DFT results

At the r²SCAN+rVV10 level, LaTl₂Bi₂ (space group Cmcm, no. 63) shows a ρ_calc of 10.06 g/cm³, a formation energy with respect to competing phases of 15 meV atom⁻¹, an atomisation energy per atom of 3.31 eV atom⁻¹ and a N(E_F) of 0.35 per eV per atom.
According to r²SCAN, against HSE06's band edges, a S interstitial (Sᵢ) in Cu₂SiTe₂Se (space group Cmc2₁, no. 36) has an acceptor charge transition level referenced to the VBM of 0.50 eV and a distance of the deepest charge transition level from the closer band edge of 0.50 eV.
According to QSGW with the vertex, CuHg2BSe4 (space group I-4) has a quasiparticle band gap from QSGW including vertex corrections of 0.81 eV and a vertex-corrected QSGW direct band gap of 0.81 eV.
At the r²SCAN+U level, Sr₁₆Co₇SnTe₈O₄₈ (space group P1̄, no. 2) (remark: the magnetic order is undecided) shows a net magnetic moment μ of 0.0 μ_B/atom.
According to r²SCAN+rVV10, Li₂ZrO₃ (lithium zirconate) (space group C2/c, no. 15) has a theoretical band-gap energy of 4.7 eV.
At the r2SCAN meta-GGA level, CoTi4S8 (space group C2/m) (remark: the magnetic order is undecided) shows a net magnetic moment μ of 0.1 μ_B/atom.
According to r2SCAN meta-GGA, cubic SrVO3 (space group Pm-3m) has a net magnetic moment μ of 0.2 μ_B/atom.
According to r2SCAN meta-GGA, the (213) surface of keutschite (AgCu₂AsS₄) (remark: may be polar) has a γ_surf of 0.4 J/m².
According to r²SCAN, without spin-orbit coupling, over all directions, ordered In₀.₅Ga₁.₅O₃ (space group Cm, no. 8) has a conduction-band effective mass of 0.25 mₑ.
At the r2SCAN meta-GGA level, Sc₂O₃ (scandium oxide) (space group R3̄c, no. 167) shows a net magnetic moment μ of 0.0 μ_B/atom.
According to r2SCAN meta-GGA, the (013) surface of NbNiSi (space group Pnma, no. 62) (ISPIN = 1) has a γ_surf of 2.6 J/m².
At the PBE0 level, Ca₂La₃Ag₃MgF₁₈ (space group P1, no. 1) (ISPIN = 1) shows a theoretical min. direct gap of 5.57 eV and a ρ_calc of 5.19 g/cm³.